compound; symmetry; method; thallium 6s occupation number per atom; mean energy of the filled thallium 6s states measured from the Fermi level [eV]; thallium 6p occupation number per atom; antimony 5s occupation number per atom; mean energy of the filled antimony 5s states measured from the Fermi level [eV]; antimony 5p occupation number per atom
LiTl3Sb2Se6; C2/m; r2SCAN+rVV10; 1.7; -4.78; 1.2; 1.8; -8.63; 2.5